First-principles data

tetragonal Ca2PtPd3Al4 (P-4m2, #115), neutral Pd-on-Pt antisite (PdPt), supercell of 40 atoms by DFT (r2SCAN) → mean outward shift of the defect site's first shell of neighbours 0.010 Å, largest shift of a host atom 0.014 Å
hexagonal GaAl2C (P63/mmc, #194), (10-10)-oriented surface, 13.2 Å thick film by DFT (LDA) → density of states within about 0.2 eV of the Fermi level 0.166 states/eV per atom
tetragonal CaMgIn (I4/mmm, #139), Mg-site Zn (ZnMg), 1 of 10 replaced by DFT (r2SCAN) → density of states within about 0.4 eV of the Fermi level 0.567 states/eV per atom
C15 TaV2 (Fd-3m, #227), vanadium-site In (In_{V}), 1 of 16 replaced by DFT (LDA) → density of states within about 0.4 eV of the Fermi level 1.008 states/eV per atom